Within revPBE+D3, SnTiRh2 (I4/mmm, #139) is found to have a cell volume per atom of 15.1 Å^3/atom. NbCuK2S4 (Fddd, #70) was studied in BLYP, where its E_form equals -1.19 eV/atom.